| Formula | Symmetry | System | Functional | Atomic volume [A^3/atom] |
|---|---|---|---|---|
| Sc4AsSb2Bi | P2/m | - | r2SCAN meta-GGA | 25 |
| PtCa2O4 | Pbam | - | r2SCAN meta-GGA | 13 |
| Hg2La3 | I4/mmm | - | DFT (PBEsol) | 29 |
| full-Heusler Co2TiGe | - | biaxial ε∥ = +1%, (110) plane | DFT (PBEsol) | 12 |
| Ir3TiO8 | R-3 | - | SOGGA | 10 |
| RbICl2 | P6_3/mmc | - | r2SCAN meta-GGA | 47 |
| La2SeO | P4/mmm | - | DFT (PBEsol) | 23 |
| Fe2SrBaO6 | Fm-3m | - | HSE12s | 12 |
| In3AuBa | I4mm | biaxial ε∥ = +2%, (110) plane | PET-MAD-S 1.6 (machine-learned potential) | 28 |
| XeF2 | I4/mmm | - | SevenNet-0+D3(BJ) (machine-learned potential) | 23 |
| ThCr2Si2-type Ni2LaAs2 | - | biaxial ε∥ = -1.5%, (001) plane | HSE06 hybrid DFT | 17 |
| AlGa2InAs4 | Amm2 | -1% uniaxial strain parallel to [100] | PET-OMat-S (machine-learned potential) | 25 |
| AuZrGe2 | P4/nmm | - | BLYP | 20 |
| AgPtPd2 | P4/mmm | - | PBEsol+SOC | 15 |
| Zn2PdRu | Fm-3m | - | PBEsol+SOC | 13 |
| K2InGaH4 | Amm2 | - | MACE-MPA-0 (machine-learned potential) | 21 |
| Al5P3As2 | Imm2 | - | GFN1-xTB (tight binding) | 21 |
| Ga5P3Sb2 | R3m | - | HISS | 23 |
| InGa2BN4 | Pm | - | DFT (PBEsol) | 11 |
| LaHBrI | R3m | - | PET-MAD-S 1.6+D3(BJ) (machine-learned potential) | 28 |
| In2TlMo3Hf6 | Cmmm | - | r2SCAN meta-GGA | 20 |
| ZnBi2Te | R3m | - | optB86b-vdW+U | 34 |
| CoFe2Ge | F-43m | - | DFT (PBEsol) | 11 |
| SnSi3 | C2/m | - | GAM | 24 |